Computed values

hydroxylated wurtzite ZnO(0001), with 5.6 bridging OH per nm², C atom (bonded to 2 H and C, and to O of the surface) of intact adsorbed C2H4, coverage 0.92 per nm² / r2SCAN on r2SCAN+rVV10 geometries (remark: the slab has an unscreened polarization field; a bond of the surface opens) / ground-state partial charge on C from Bader analysis 0.49 e / atoms-in-molecules (AIM) charge on C with the core vacancy present and its charge counted -0.59 e / core-hole-induced increase in the adsorbate's Bader electron count (overestimates CT) 0.68
bare non-crystalline HfO2, C atom (in C5H7O2; bonded to 3 H and C; one of 2 alike) of reacted acetylacetone (enol) (split into C5H7O2 (on Hf) and H (on O)), adsorbed at an areal density of 0.84/nm² / r2SCAN on r2SCAN+rVV10 geometries (remark: one small patch, and a learned potential made the glass; other products may be lower) / ground-state partial charge on C from Bader analysis 0.02 e / atoms-in-molecules (AIM) charge on C with the core vacancy present and its charge counted -1.10 e / core-hole-induced increase in the adsorbate's Bader electron count (overestimates CT) 0.12 / spread of the C 1s initial-state shifts across like atoms (highest minus lowest) 0.20 eV
amorphous InGaZnO4 surface at a coverage of 6.9 OH per nm², C atom (in C6H14O2Ti; bonded to H, O and 2 C; one of 2 alike) of the adsorbed product of the step O-H* + O-Ti(OiPr)3* → (O)2Ti(OiPr)2* + iPrOH (earlier: Ti(OiPr)4 binds at O-H and loses OiPr as iPrOH), adsorbed at an areal density of 0.86/nm² / r2SCAN on r2SCAN+rVV10 geometries (remark: one small patch, and a learned potential made the glass; the surface is metastable, as it has a lower form; the product may have lower forms) / ground-state partial charge on C from Bader analysis 0.58 e / atoms-in-molecules (AIM) charge on C with the core vacancy present and its charge counted -0.51 e / core-hole-induced increase in the adsorbate's Bader electron count (overestimates CT) 0.17 / spread of the C 1s initial-state shifts across like atoms (highest minus lowest) 0.08 eV
4H-carborundum, defect pair of silicon-site aluminum and an interstitial oxygen atom, 4H phase, q = +1, Si and C lattice sites with 4 Si–C distances of 1.88–1.89 Å and 4 C–Si distances of 1.88–1.90 Å, respectively / r2SCAN / C Bader charge (one atom, 1.8 Å from the defect center) -0.58 e / average Bader charge of 2 C atoms 2.2 Å from the defect center -2.77 e / Si Bader charge (one atom, 2.5 Å from the defect center) 2.82 e / C Bader charge (one atom, 2.6 Å from the defect center) -2.70 e / C Bader charge (one atom, 2.7 Å from the defect center) -2.72 e / Si Bader charge (one atom, 2.9 Å from the defect center) 2.74 e
bare Pd(111), C atom (bonded to H and 2 O) of intact adsorbed HCOOH, coverage 0.95 per nm² / r2SCAN on r2SCAN+rVV10 geometries / ground-state partial charge on C from Bader analysis 1.62 e / atoms-in-molecules (AIM) charge on C with the core vacancy present and its charge counted 0.38 e / core-hole-induced increase in the adsorbate's Bader electron count (overestimates CT) 0.85
hydroxyl-terminated α-Al2O3(0001) at a bridging OH coverage of 15.3 nm⁻², C atom (bonded to 3 H and C) of intact adsorbed AlH3(NEtMe2), adsorbed at an areal density of 0.73/nm² / r2SCAN on r2SCAN+rVV10 geometries / ground-state partial charge on C from Bader analysis -0.02 e / atoms-in-molecules (AIM) charge on C with the core vacancy present and its charge counted -1.12 e / core-hole-induced increase in the adsorbate's Bader electron count (overestimates CT) 0.06
β-Si3N4(0001) slab terminated by 6.0 NH2 and 6.0 NH per square nanometer of surface, C atom (in a molecule with no bond to the surface; bonded to 2 H, C and Si) of intact adsorbed Si(nPr)(OMe)3, adsorbed at an areal density of 0.67/nm² / r2SCAN on r2SCAN+rVV10 geometries / ground-state partial charge on C from Bader analysis -0.74 e / atoms-in-molecules (AIM) charge on C with the core vacancy present and its charge counted -1.40 e / core-hole-induced increase in the adsorbate's Bader electron count (overestimates CT) 0.05
clean Ta(110) surface, C atom (in C8H13Pt; bonded to 3 H and Pt, and to 2 Ta of the surface) of reacted Pt(MeCp)Me3 (split into C8H13Pt (on Ta) and CH3 (on Ta)), adsorbed at an areal density of 0.81/nm² / r2SCAN on r2SCAN+rVV10 geometries (remark: other products may be lower) / ground-state partial charge on C from Bader analysis -0.47 e / atoms-in-molecules (AIM) charge on C with the core vacancy present and its charge counted -1.19 e / core-hole-induced increase in the adsorbate's Bader electron count (overestimates CT) 0.73
amorphous SiO2 with surface densities of 2.1 OSi(CH3)3 and 2.1 OH per nm², C atom (in C2HF3O2; bonded to 3 F and C) of reacted CF3COOH (turned into C3H4F3O2 (with CH3 from the slab, on Si)), adsorbed at an areal density of 0.69/nm² / r2SCAN on r2SCAN+rVV10 geometries (remark: one small patch, and a learned potential made the glass; the surface is metastable, as it has a lower form; other products may be lower) / ground-state partial charge on C from Bader analysis 1.83 e / atoms-in-molecules (AIM) charge on C with the core vacancy present and its charge counted 0.90 e / core-hole-induced increase in the adsorbate's Bader electron count (overestimates CT) 0.23
0.25 ML O(hcp)/Ru(0001)-(2×2), C atom (bonded to 2 H, N and C; one of 2 alike) of intact adsorbed SiH3(NEt2), adsorbed at an areal density of 0.99/nm² / r2SCAN on r2SCAN+rVV10 geometries (remark: at best metastable, as a reacted form is lower; the hole is probably overscreened in this small cell) / atoms-in-molecules (AIM) charge on C with the core vacancy present and its charge counted -0.73 e / core-hole-induced increase in the adsorbate's Bader electron count (overestimates CT) 0.34
clean Al(111) surface, C atom (bonded to 3 H and C; one of 4 alike) of intact adsorbed Si(OEt)4, adsorbed at an areal density of 0.91/nm² / r2SCAN on r2SCAN+rVV10 geometries (remark: the hole is probably overscreened in this small cell; a charge-transfer final state, so the main line may lie higher) / atoms-in-molecules (AIM) charge on C with the core vacancy present and its charge counted -1.16 e / core-hole-induced increase in the adsorbate's Bader electron count (overestimates CT) 0.60
bare θ-TaN(0001), ending in Ta, C atom (in C4H12NSi; bonded to 3 H and Si) of reacted SiMe3(NMe2) (split into C4H12NSi (on Ta), CH2 (on Ta) and H (on Ta)), coverage 1.12 per nm² / r2SCAN on r2SCAN+rVV10 geometries (remark: the surface is metastable, as it has a lower form; other products may be lower) / ground-state partial charge on C from Bader analysis -0.73 e / atoms-in-molecules (AIM) charge on C with the core vacancy present and its charge counted -1.39 e / core-hole-induced increase in the adsorbate's Bader electron count (overestimates CT) 0.65
bare rutile SnO2(110), C atom (in C5HF6O2; bonded to H and 2 C) of reacted hexafluoroacetylacetone (enol) (split into C5HF6O2 (on Sn) and H (on O)), coverage 0.78 per nm² / r2SCAN on r2SCAN+rVV10 geometries (remark: other products may be lower) / ground-state partial charge on C from Bader analysis 0.15 e / atoms-in-molecules (AIM) charge on C with the core vacancy present and its charge counted -1.22 e / core-hole-induced increase in the adsorbate's Bader electron count (overestimates CT) 0.23
surface-hydroxylated m-ZrO2(-111) (4.5 OH_br/nm²), C atom (bonded to H, 2 C and Mg; one of 5 alike) of intact adsorbed MgCp2, adsorbed at an areal density of 0.75/nm² / r2SCAN on r2SCAN+rVV10 geometries (remark: partly dissociated, with a bond stretched by over 18%; a bond of the surface opens) / ground-state partial charge on C from Bader analysis -0.28 e / atoms-in-molecules (AIM) charge on C with the core vacancy present and its charge counted -1.34 e / core-hole-induced increase in the adsorbate's Bader electron count (overestimates CT) 0.15 / spread of the C 1s initial-state shifts across like atoms (highest minus lowest) 0.11 eV
bare Si0.5Ge0.5(100) in the p(2×2) buckled-dimer reconstruction, C atom (bonded to 3 C) of intact adsorbed Ru(EtCp)2, adsorbed at an areal density of 0.82/nm² / r2SCAN on r2SCAN+rVV10 geometries (remark: one random arrangement of the alloy; partly dissociated, with a bond stretched by over 18%) / ground-state partial charge on C from Bader analysis 0.08 e
bare Pnma-NiSi(010) (shortest cell edge along b), C atom (bonded to H and 2 C; one of 2 alike) of adsorbed MgCp2 (with a ligand detached from its metal), adsorbed at an areal density of 0.89/nm² / r2SCAN on r2SCAN+rVV10 geometries (remark: the thin slab distorts; the surface is metastable, as it has a lower form; partly dissociated, with a bond stretched by over 18%; at best metastable, as a reacted form is lower) / ground-state partial charge on C from Bader analysis -0.16 e / atoms-in-molecules (AIM) charge on C with the core vacancy present and its charge counted -1.29 e / core-hole-induced increase in the adsorbate's Bader electron count (overestimates CT) 0.71 / spread of the C 1s initial-state shifts across like atoms (highest minus lowest) 0.11 eV
bare Ge(100) slab with p(2×2) dimer buckling, C atom (in C4H10AlO; bonded to H, O and 2 C) of the adsorbed product of the step AlMe2(OiPr) → AlMe(OiPr)* + Me*, adsorbed at an areal density of 0.78/nm² / r2SCAN on r2SCAN+rVV10 geometries (remark: the product may have lower forms; less sure, as electrons probably drifted into a level that the hole pulls down) / atoms-in-molecules (AIM) charge on C with the core vacancy present and its charge counted -0.61 e / core-hole-induced increase in the adsorbate's Bader electron count (overestimates CT) 0.26
h-BN in P63/mmc, C on B's site next to C on N's site, at the measured lattice, charge 0, atom: C with 1 C at 1.37 Å and 2 B at 1.50 Å, part of the defect / r2SCAN / ground-state q_Bader(C) -1.22 e
bare, unpassivated (111) Cu2O, C atom (in CH3; bonded to 3 H, and to O of the surface) of reacted AlMe2Cl (split into CH3AlCl (on Cu and O) and CH3O (with O from the slab, with no bond to the surface)), adsorbed at an areal density of 0.81/nm² / r2SCAN on r2SCAN+rVV10 geometries (remark: another termination may be more stable; the surface is metastable, as it has a lower form; other products may be lower) / ground-state partial charge on C from Bader analysis 0.45 e
bare, unpassivated (10-10) GaN, C atom (bonded to O, and to N and Ga of the surface) of intact adsorbed CO, adsorbed at an areal density of 1.01/nm² / r2SCAN on r2SCAN+rVV10 geometries / ground-state partial charge on C from Bader analysis 1.27 e / atoms-in-molecules (AIM) charge on C with the core vacancy present and its charge counted 0.28 e / core-hole-induced increase in the adsorbate's Bader electron count (overestimates CT) 1.26
bare, unpassivated (10-10) AlN, C atom (in C4H10Ga; bonded to 2 H, C and Ga; one of 2 alike) of reacted GaEt3 (split into C4H10Ga (on Al and N) and C2H5 (on Al)), adsorbed at an areal density of 1.08/nm² / r2SCAN on r2SCAN+rVV10 geometries (remark: other products may be lower) / ground-state partial charge on C from Bader analysis -0.38 e / atoms-in-molecules (AIM) charge on C with the core vacancy present and its charge counted -1.19 e / core-hole-induced increase in the adsorbate's Bader electron count (overestimates CT) 0.21 / spread of the C 1s initial-state shifts across like atoms (highest minus lowest) 0.07 eV
bare Ir(111), C atom (in C2H5; bonded to 2 H and C, and to Ir of the surface; one of 2 alike) of reacted GaEt3 (split into C2H5Ga (on Ir) and 2 × C2H5 (on Ir)), coverage 0.98 per nm² / r2SCAN on r2SCAN+rVV10 geometries (remark: other products may be lower) / ground-state partial charge on C from Bader analysis -0.10 e / atoms-in-molecules (AIM) charge on C with the core vacancy present and its charge counted -1.05 e / core-hole-induced increase in the adsorbate's Bader electron count (overestimates CT) 0.78
AlTi2N in #194, C bound to the Ti vacancy, C coordination: 3 Al + 3 Ti / r2SCAN / QTAIM atomic charge q(C) -2.84 e / V_Bader(C) 17.4 Å^3
clean Si(111)(2×2), adatom–rest-atom model, C atom (in C5H7O2; bonded to 3 H and C; one of 2 alike) of reacted acetylacetone (enol) (split into C5H7O2 (on Si) and H (on Si)), adsorbed at an areal density of 0.65/nm² / r2SCAN on r2SCAN+rVV10 geometries (remark: the real surface's full reconstruction is left out; other products may be lower) / ground-state partial charge on C from Bader analysis 0.00 e / spread of the C 1s initial-state shifts across like atoms (highest minus lowest) 0.28 eV
anatase TiO2(001) hydroxylated to 4.7 terminal OH groups/nm², C atom (in C2H6Al; bonded to 3 H and Al; C-Al 1.95 Å) of the adsorbed product of the step O-H* + AlMe3 → O-AlMe2* + CH4, adsorbed at an areal density of 0.78/nm² / r2SCAN on r2SCAN+rVV10 geometries (remark: the real surface's full reconstruction is left out; the product may have lower forms) / ground-state partial charge on C from Bader analysis -0.73 e / atoms-in-molecules (AIM) charge on C with the core vacancy present and its charge counted -1.36 e / core-hole-induced increase in the adsorbate's Bader electron count (overestimates CT) 0.09
clean Rh(111) surface, C atom (bonded to H and 2 C, and to Rh of the surface; one of 6 alike) of intact adsorbed CoCp2, adsorbed at an areal density of 1.01/nm² / r2SCAN on r2SCAN+rVV10 geometries (remark: partly dissociated, with a bond stretched by over 18%; includes a rearrangement of the slab) / ground-state partial charge on C from Bader analysis -0.10 e / atoms-in-molecules (AIM) charge on C with the core vacancy present and its charge counted -1.17 e / core-hole-induced increase in the adsorbate's Bader electron count (overestimates CT) 0.89 / spread of the C 1s initial-state shifts across like atoms (highest minus lowest) 0.45 eV
m-phase HfO2(001) contacted on both sides by Ti3AlC(001), C atom (bonded to 6 Ti at 2.03 to 2.16 Å; 4.1 Å from the defect's centre; 2.0 Å into the electrode from the electrode's outer plane) at N on C's site (2.1 Å into the electrode from the electrode's outer plane) in a stack / r2SCAN (remark: one small model of the interface; the stack's own moments are left out) / Bader partial charge q of carbon (ground state) -2.30 e